DFT results

With HSE06-D3(BJ)//r2SCAN+rVV10, we obtain for the etch step (*Si)2(*SiCl)SiCl → (*Si)2SiCl2 + *Si (Cl moving from its neighbour; once the site has reacted with 1 Cl2) on clean Si(100) p(2×2) with asymmetric dimers (1.18 nm² surface cell) (remark: r2SCAN+rVV10 missed its lab check on barriers; the product is barely a minimum) a reverse barrier of 0.01 eV. Calculations on the etch step *Hf + *OH + HF(g) → *Hf-F + H2O(g) (HF turning OH into H2O) on (-111) surface of hydroxylated monoclinic HfO2, 2.3 bridging and 2.3 terminal OH/nm² (1.31 nm² surface cell) with r2SCAN+rVV10 (remark: not checked against measurements; a barrierless path may exist; a higher saddle may lie on the way; a lower path may exist; the saddle covers only a later part of the step; the saddle covers only part of the step) yield a reverse barrier (from the adsorbed products) of 0.08 eV. Calculations on the etch step (*C)3Si(OH) + H2O(g) → (*C)2Si(OH)2 + *CH (H2O breaking the Si-C back bond) on 4H-SiC(0001) with one OH bonded to every surface silicon atom (0.98 nm² surface cell) with rev-vdW-DF2//r2SCAN+rVV10 (remark: r2SCAN+rVV10 missed its lab check on barriers; a higher saddle may lie on the way; on the hexagonally stacked one of this polytype's two terraces; the saddle covers only a later part of the step; the saddle covers only part of the step) yield a reverse barrier of 1.11 eV. Calculations on the etch step *AlF3 + HF(g) → *AlF3-F + H (on 1 O) (HF splitting its H-F bond) on fluorinated α-Al2O3(1-102), with 8.2 terminal F and 8.2 bridging F per nm² (1.22 nm² surface cell) with rev-vdW-DF2//r2SCAN+rVV10 (remark: not checked against measurements; a higher saddle may lie on the way; a lower path may exist; a surface atom is also pulled from its site; other bonds change too; the product isn't quite the equation's; the saddle covers only a later part of the step; the saddle covers only part of the step; the surface is metastable, as it has a lower form) yield a reverse barrier of 2.59 eV. With r2SCAN+rVV10, we obtain for a Ge dangling bond (backed by two Si and one Ge) near the interface of SiO2 on relaxed Si0.5Ge0.5(001) (0.9 Å into the Si0.5Ge0.5 from interface 1, total charge 0, reaction: Ge• + H2O → Ge-OH + H) (remark: one path at one site in one model; the released atom ends up bonded, not free; the products have a lower arrangement; not checked against measurements) a reverse barrier of 0.43 eV and a reaction energy (final less initial state) of 0.49 eV. Calculations on an As dangling bond (backed by one Al, one Ga and one In) near the interface of Al2O3 on As-terminated In0.5Ga0.5As(001) (1.0 Å into the In0.5Ga0.5As from interface 2, the lower As-terminated (001) face of In0.5Ga0.5As against Al2O3, total charge +1, reaction: As-H → bare As + H in a nearby bond) with HSE06 (remark: one path at one site in one model; the bonds that change differ from those named; an end point may not be fully relaxed; more than one step, with one saddle converged; the products have a lower arrangement; not checked against measurements) yield a reverse barrier of 0.68 eV. With r2SCAN+rVV10, we obtain for the etch step *Ga + *OH + HF(g) + HF(g) → *Ga-F + HF(g) + H2O(g) (HF turning OH into H2O, with a second HF as the proton's relay) on GaN(10-10) passivated with a single OH on every outermost Ga and a single H on every outermost N (0.99 nm² surface cell) (remark: not checked against measurements; a higher saddle may lie on the way; the saddle covers only a later part of the step; the saddle covers only part of the step) a reverse barrier (from the adsorbed products) of 0.09 eV. Calculations on a regular O atom near the interface of amorphous Al2O3 on amorphous InGa3Zn2O8 (2.8 Å into the amorphous InGa3Zn2O8 from interface 2, total charge +1, reaction: O-H → H on another O, sought towards the channel's middle) with HISS (remark: one path at one site in one model; the products have a lower arrangement; not checked against measurements) yield a reverse barrier of 0.29 eV and a reaction energy (final less initial state) of 0.10 eV. Calculations on an N dangling bond (backed by two Si) near the interface of Si3N4 on the polar faces of GaN (1.8 Å into the amorphous Si3N4 from interface 2, the N face, (000-1), of GaN against Si3N4, total charge 0, reaction: among the atoms of N• + H2, a step that breaks N-H and N-H and forms N-H) with HISS (remark: one path at one site in one model; a more direct path may be much lower; an end point may not be fully relaxed; more than one step, with one saddle converged; the products have a lower arrangement; not checked against measurements) yield a reverse barrier of 0.18 eV. Calculations on a Si dangling bond backed by two O and one Si near the SiO2/Si(001) interface (model 2) (0.9 Å into the amorphous SiO2 from interface 1, total charge 0, reaction: Si-H + H2O → Si-OH + H2) with r2SCAN+rVV10 (remark: one path at one site in one model; the products have a lower arrangement; not checked against measurements) yield a reverse barrier of 1.42 eV and a reaction energy (final less initial state) of 0.03 eV. With HSE06, we obtain for oxygen atom at a regular site near the amorphous HfO2/amorphous InGaZnO4 interface (1.4 Å into the amorphous InGaZnO4 from interface 1, total charge +1, reaction: O-H → H on another O, sought towards the channel's middle) (remark: one path at one site in one model; the products have a lower arrangement; not checked against measurements) a reverse barrier of 0.23 eV and a reaction energy (final less initial state) of 0.24 eV. Calculations on the etch step (*O)2Si(OH)2 + HI(g) → (*O)2SiI(OH) + H2O(g) (HI replacing OH) on α-quartz SiO2(0001) with 9.7 Q2 silanols (OH groups) per nm² (1.44 nm² surface cell) with rev-vdW-DF2//r2SCAN+rVV10 (remark: r2SCAN+rVV10 missed its lab check on barriers; a higher saddle may lie on the way; the saddle covers only a later part of the step; the saddle covers only part of the step) yield a reverse barrier (from the adsorbed products) of 0.78 eV. Calculations on the reaction AlMe2* → AlMe* + Me* (further dissociation; following AlMe3 → AlMe2* + Me*; the grafted Al is bonded to three Ru of the surface) on clean Ru(0001) (1.01 nm² surface cell) with rev-vdW-DF2//r2SCAN+rVV10 (remark: not checked against measurements; a higher saddle may lie on the way; a ligand had already left the adsorbed group, unlike in the equation; other bonds change too; the starting fragment isn't quite the equation's; the surface rearranged as it relaxed) yield a reverse barrier of 0.39 eV. With r2SCAN, we obtain for O vacancy near the amorphous HfO2/amorphous Al2O3 interface (0.9 Å into the amorphous Al2O3 from interface 1, total charge +2, reaction: H in the O vacancy + H on a nearby anion → the vacancy + H2) (remark: one path at one site in one model; not checked against measurements) a reverse barrier of 2.11 eV. Calculations on oxygen atom at a regular site near the amorphous Al2O3/amorphous InGaZn4O7 interface (6.4 Å into the amorphous InGaZn4O7 from interface 1, total charge +1, reaction: O-H → H on another O, sought towards the channel's middle) with r2SCAN (remark: one path at one site in one model; the products have a lower arrangement; not checked against measurements) yield a reverse barrier of 0.48 eV and a reaction energy (final less initial state) of 0.07 eV. With ωB97M-V//r2SCAN+rVV10, we obtain for the etch step CF4(g) → CF3 (on 1 O and 1 Ti) + F (on 1 Ti) (CF4 breaking its C-F bond) on bare anatase TiO2(001) (1.28 nm² cell) (remark: not checked against measurements; a higher saddle may lie on the way; the saddle covers only a later part of the step; the saddle covers only part of the step) a reverse barrier of 4.24 eV. Calculations on the etch step *CoBr + *Br → CoBr2(g) (the Co is an adatom, and takes Br from the terrace) on Co(0001) with a terrace Br density of 4.8 per nm² (0.84 nm² surface cell) with rev-vdW-DF2//r2SCAN+rVV10 (remark: not checked against measurements; the product is barely a minimum) yield a reverse barrier (from the adsorbed products) of -0.01 eV. With r2SCAN, we obtain for a Ge dangling bond (backed by three Ge) near the interface of GeO2 on Ge(001) (0.9 Å into the Ge from interface 1, total charge 0, reaction: Ge-H + H2O → Ge-OH + H2) (remark: one path at one site in one model; the products have a lower arrangement; not checked against measurements) a reverse barrier of 0.74 eV and a reaction energy (final less initial state) of 1.02 eV. Calculations on an O vacancy near the interface of monoclinic HfO2(001) on amorphous SiO2 (2.2 Å into the amorphous SiO2 from interface 1, total charge 0, reaction: among the atoms of Si-Si + a free H atom, a step that breaks Si-Si and Si-O and forms Si-H) with r2SCAN+rVV10 (remark: one path at one site in one model; a more direct path may be much lower; not checked against measurements) yield a reverse barrier of 1.33 eV. With HSE06-D3(BJ)//r2SCAN+rVV10 with a ωB97M-V cluster correction, we obtain for the reaction Ge2H6(g) → GeH3* + GeH3* (dissociative adsorption; GeH3 goes to the Si atom and GeH3 to the Ge atom) at the two atoms of one dimer (bare Si and bare Ge) on Si0.5Ge0.5(001)-(2×1) with H background coverage around the reaction site, fully strained to Si (−2.0%) (2.36 nm² surface cell) (remark: r2SCAN+rVV10 missed its lab check on barriers; a lower path may exist; one random arrangement of the alloy; other bonds change too; the product isn't quite the equation's) a reverse barrier of 1.39 eV. With RPBE, we obtain for a near-interface Ga dangling bond with three N back-bonds at Al2SiO5/GaN(0001) (0.9 Å into the GaN from interface 1, the Ga face, (0001), of GaN against Al2SiO5, total charge 0, reaction: Ga• + HF → Ga-F + H) (remark: one path at one site in one model; not checked against measurements) a reverse barrier of 0.57 eV. Calculations on a regular O atom near the interface of amorphous SiO2 on amorphous InGaZnO4 (3.1 Å into the amorphous InGaZnO4 from interface 2, total charge +1, reaction: O-H → H on another O, sought towards the channel's middle) with r2SCAN (remark: one path at one site in one model; not checked against measurements) yield a reverse barrier of 0.08 eV. With HISS, we obtain for a Si dangling bond (backed by two C and one N) near the interface of nitrided SiO2 on 4H-SiC(11-20) (0.6 Å into the 4H-SiC from interface 2, total charge +1, reaction: Si-H + H on an anion → bare Si + H2) (remark: one path at one site in one model; the same calculation in HSE06 missed its lab check) a reverse barrier of 0.46 eV. With LC-ωPBE, we obtain for a •N=Si2 center near the Si3N4 interface with polar Al0.25Ga0.75N surfaces (3.3 Å into the amorphous Si3N4 from interface 2, the N face, (000-1), of Al0.25Ga0.75N against Si3N4, total charge 0, reaction: N• + H2 → N-H + H) (remark: one path at one site in one model; the released atom ends up bonded, not free; an end point may not be fully relaxed; more than one step, with one saddle converged; the path dips below its end; not checked against measurements) a reverse barrier of 2.36 eV.